Task: estimate the scalar-relativistic Hartree-Fock result for an isolated pair of neutral C and Nb atoms (lowest electronic state found, relative to the separate atoms) (remark: not checked against measurements).
Answer: two-body interaction energy at 0.9 Å separation 63.14 eV, two-body interaction energy at 1 Å separation 36.19 eV, two-body interaction energy at 1.1 Å separation 20.02 eV, two-body interaction energy at 1.2 Å separation 10.39 eV, two-body interaction energy at 1.3 Å separation 4.774 eV and two-body interaction energy at 1.4 Å separation 1.659 eV

Q: What does rev-vdW-DF2//r2SCAN+rVV10 give for the etch step (*O)2SiF2 + HF(g) → (*O)SiF3 + *OH (HF breaking the Si-O back bond; once the site has reacted with 1 HF) on silanol-terminated alpha-cristobalite SiO₂ (101) surface, 4.9 OH nm⁻², all single silanols (1.63 nm² cell) (remark: r2SCAN+rVV10 missed its lab check on barriers; a higher saddle may lie on the way)?
A: The ΔE‡ relative to the adsorbed state is 1.39 eV, the TS energy relative to separated reactants is 0.79 eV and the transition-state energy relative to the final state, ETS − EFS is 1.01 eV.

Q: What does r2SCAN+rVV10 give for an unsupported 6-cation-layer (010) slab cleaved from ferroelectric o-HfO₂ (Pca21) (polar axis c, with 2 HCl taken up on each face per 26 Å² cell) (remark: not checked against measurements)?
A: The avg. bond length of surface Cl (bound to 1 cation) is 2.39 angstrom, the avg. Bader charge of surface Cl (1-fold cation-coordinated) is -0.64 e, the average surface M–O_4c bond length is 2.17 angstrom, the average Bader charge on surface O atoms bonded to 4 cations is -1.33 e, the ⟨dM–OH⟩ for surface μ_2-OH is 2.15 angstrom and the average Bader charge on surface OH groups coordinated to 2 metal atoms is -0.67 e.

Task: estimate the DD-PBE0 on HSE06 geometries result for Ga on Si's site next to interstitial C in diamond cubic Si in Fd-3m (charge 0, spin 1/2, about C2v symmetry, nucleus: Si with 4 Si at 2.33 to 2.36 Å, 3.23 Å from the atom with the most spin, mean of 4 alike) (remark: the isotropic part lacks core polarization).
Answer: isotropic part of the ²⁹Si hyperfine tensor -33.5 MHz and ²⁹Si anisotropic hyperfine parameter b (with A∥ = a + 2b) -4.14 MHz

Q: What does DFT (r2SCAN) give for an O atom (bonded to 1 In, 2 Ga and 1 Zn; 3.04 Å from the defect) at interstitial H (charge -1; as a hydroxyl; nearest metals Zn at 2.5 Å, Zn at 2.6 Å, In at 2.6 Å, In at 2.8 Å and Ga at 2.9 Å) in amorphous InGaZnO4 (remark: not checked against measurements; a learned potential made the glass; metals trap two of the electrons, and in HSE06 such forms are almost never as stable as charge +1; includes a lasting rearrangement of the glass; without the cell's charged background, about 0.2 eV higher per unit of positive charge; with the core hole its sign may differ)?
A: The initial-state O 1s core-level binding energy shift relative to the O average in the defect-free film is 0.17 eV and the initial-state O 1s core-level binding energy shift relative to the same atom in the defect-free structure is -0.36 eV.

Task: estimate the rev-vdW-DF2 result for the Si(CH₃)₂/Ir(111) adsorption system.
Answer: total net Bader charge summed over the adsorbate atoms 0.88 e, change in work function due to adsorption of one adsorbate per 1.03 nm² -0.65 eV and highest harmonic vibrational frequency of the adsorbate 3000 1/cm

Task: estimate the HISS result for O interstitial in an amorphous In-Ga mixed oxide (In:Ga = 1:2 by moles of metal) (at a site where it rests at charge 0 as a peroxide ion, with O bonded to Ga at 1.83 Å, In at 2.26 Å, and O bonded to In at 2.14 Å, In at 2.45 Å) (remark: a learned potential made the glass; not checked against measurements, and a related check on crystals missed; a single hole may be bound too weakly; one site in one model; includes a lasting rearrangement of the glass).
Answer: effective electron–electron correlation energy U -0.85 eV

Task: estimate the r2SCAN with HSE06 band edges + a hydrogenic model with r2SCAN's band mass result for interstitial Au in tetragonal rutile tin(IV) oxide (in the growth that favours it most, with chemical potentials relative to the elements of 0 eV for Au) (remark: a lower state may be missing; not checked against measurements).
Answer: defect formation energy of the 0 charge state for EF at the valence band edge 6.04 eV

Q: What does HSE06 (partly with r2SCAN force constants) + T-matrix and Boltzmann transport give for a substitutional P atom in alpha-germanium (charge +1, no free-carrier scattering, 1e20 defects/cm³) (remark: the same calculation in r2SCAN missed its lab check on dopants that give free carriers)?
A: The mean phonon-defect scattering rate τ⁻¹ at 0.5 THz from the force-constant perturbation VK alone is 0.00074 ns⁻¹, the mean phonon-defect scattering rate τ⁻¹ at 1 THz from the force-constant perturbation VK alone is 0.015 ns⁻¹, the mean phonon-defect scattering rate τ⁻¹ at 1.5 THz from the force-constant perturbation VK alone is 0.12 ns⁻¹, the mean phonon-defect scattering rate τ⁻¹ at 2 THz from the force-constant perturbation VK alone is 2.3 ns⁻¹, the mean phonon-defect scattering rate τ⁻¹ at 3 THz from the force-constant perturbation VK alone is 10 ns⁻¹ and the mean phonon-defect scattering rate τ⁻¹ at 4 THz from the force-constant perturbation VK alone is 7.1 ns⁻¹.

Task: estimate the DFT (r2SCAN) result for self-localized holes in the peroxide configuration (q = +2) in an amorphous Ga-Zn-O network with 2 Ga to every 1 Zn (on atoms within a few Å of an O site at the top of the valence band, originally bonded to Zn at 1.86 Å, Zn at 1.87 Å, Zn at 1.90 Å, Fermi level at the conduction band minimum, against the perfect film) (remark: a learned potential made the glass; not checked against measurements, and a related check on crystals missed; one site in one model; the holes would rather be in the valence band).
Answer: energy of formation for charge state +2 4.26 eV

Task: estimate the r2SCAN ΔSCF on r2SCAN+rVV10 geometries result for a surface W atom (bonded to 10 W, and to Cl and Ti of the adsorbate; level with the adsorbate-free surface's top heavy atom; one of 4 alike) beside reacted TiCl4 (split into Cl2Ti (on W) and 2 × Cl (on W)) on pristine tungsten (110) substrate (coverage 0.88 per nm²) (remark: its lab check passed, but had no case like this; other products may be lower).
Answer: binding energy Eb of the tungsten 4f7/2 level with respect to the Fermi energy after calibration to one experimental line 31.10 eV, W 4f7/2 binding energy shift relative to the substrate peak -0.29 eV, initial-state term of ΔEB(W 4f7/2) relative to the substrate line -0.18 eV and W 4f7/2 XPS shift due to final-state effects, measured from the substrate's own peak -0.11 eV

Q: What does HSE06 on r2SCAN geometries give for a Zn atom (bonded to 5 O; 3.56 Å from the defect) at an O vacancy (charge 0; the missing O was bonded to 1 In, 2 Ga and 1 Zn; nearest metals Ga at 1.6 Å, In at 1.7 Å, Ga at 2.1 Å, Zn at 2.5 Å and Zn at 3.6 Å) in amorphous InGaZnO_x (In/Ga/Zn molar ratio 1/2/1) (remark: such values missed their lab check; a learned potential made the glass)?
A: The ⁶⁷Zn quadrupolar coupling constant C_Q is -29.1 MHz.